Simulation summary

In5SiS4 in I4/m / HSE06 / formation energy: -0.4 eV per atom
D022 Pt3V in I4/mmm, (100)-plane biaxial strain: +1.5% / WC / density of states within about 0.2 eV of the Fermi level: 0.927 states/eV per atom / mean Fermi velocity: 3.174 10⁵ m/s / spin polarisation near the Fermi level: 30.02 % / largest spin moment on one atom: 0.657 μB [experiment: unstrained Pt3V (phase not stated): ordered moment = 1 μB (for V, 1.7 K, atomically ordered)]